| Crystal | System | Functional | Remark | Result |
|---|---|---|---|---|
| S diffusion along the coincidence interface of Cu(001) with TiN(001) | commensurate 13:9 interface supercell, rotated 33.7°, TiN strained 1.5%/1.5% | RPBE | the same calculation in r2SCAN missed its lab check; an idealized interface | excess energy of S on a substitutional site over the most favorable S configuration there 0.00 eV; E(S_Cu + V_Cu pair) − E(most stable S state there) 0.06 eV; S interstitial(cy) energy relative to the S ground-state configuration there 0.08 eV |
| S diffusion along the Σ7(321)[-111] STGB in fcc Cu | - | r2SCAN meta-GGA | this method missed its lab check | excess energy of S on a substitutional site over the most favorable S configuration there 0.00 eV; E(S_Cu + V_Cu pair) − E(most stable S state there) 0.29 eV; S interstitial(cy) energy relative to the S ground-state configuration there 0.46 eV |
| S interface diffusion at the Ir(111) ∥ α-quartz SiO<sub>2</sub>(0001) CSL interface (O-terminated) | commensurate 13:4 interface supercell, rotated 13.9°, SiO<sub>2</sub> strained -0.4%/-0.4% | r2SCAN meta-GGA | this method missed its lab check; an idealized interface | excess energy of S on a substitutional site over the most favorable S configuration there 0.41 eV; E(S_Ir + V_Ir pair) − E(most stable S state there) 0.11 eV; S interstitial(cy) energy relative to the S ground-state configuration there 0.00 eV |
| S diffusion along the coincidence interface of Cu(111) with Ru(0001) | matched at 13:12 surface cells, rotated by 16.1°, Ru strained by -2.7% and -2.7% | DFT (PBEsol) | the same calculation in r2SCAN missed its lab check; an idealized interface | excess energy of S on a substitutional site over the most favorable S configuration there 0.00 eV; E(S_Cu + V_Cu pair) − E(most stable S state there) 0.24 eV; S interstitial(cy) energy relative to the S ground-state configuration there 0.58 eV |